Calculated properties

Formula & Symmetry & Case & Functional & Electron work function [eV] \\
\hline
SnPb2CGe2 & I-4m2 & (100) surface, 6.2 Å film & DFT (PBE) & 4.05 \\
NaNiSe2 & C2/c & (001) surface, 4.9 Å film & DFT (PBEsol) & 4.92 \\